Simulation summary

diniobium nitride in #162, F bound to the N vacancy, the lowest of the inequivalent N sites, F next to 6 Nb by r2SCAN+rVV10 on rescaled r2SCAN geometries (remark: not checked against measurements) -> ZPE-uncorrected E_bind(F_i–vacancy) with attraction taken as positive 0.98 eV, vacancy trap binding energy for the fluorine interstitial (attraction positive, r2SCAN ZPVE included) 1.02 eV
TaTiN2 in #141, F bound to the Ti vacancy, F next to 6 N and 2 Ta and 1 Ti by PBEsol on rescaled r2SCAN geometries (remark: not checked against measurements; the real crystal is probably full of vacancies, unlike this ideal one) -> ZPE-uncorrected E_bind(F_i–vacancy) with attraction taken as positive 1.96 eV, vacancy trap binding energy for the fluorine interstitial (attraction positive, r2SCAN ZPVE included) 1.96 eV
zirconium carbide in #225, F bound to the Zr vacancy, F next to 5 Zr and 2 C, host C displaced off the lattice sites by DFT (r2SCAN) (remark: not checked against measurements; the lone vacancy reconstructs, with host C displaced off the lattice sites) -> ZPE-uncorrected E_bind(F_i–vacancy) with attraction taken as positive 4.56 eV, ZPE-corrected binding energy of interstitial fluorine to the vacancy (positive for attraction) 4.57 eV